{"compound": "ordered In0.4Al0.4Ga0.2P0.8As0.2", "space_group": "#44", "method": "HSEsol", "remark": "doubtful: it includes the strain energy of another functional's geometry", "energy of mixing from In2Al3P4As and In2Ga3P4As in the Imm2 structure [meV/atom]": -2.469}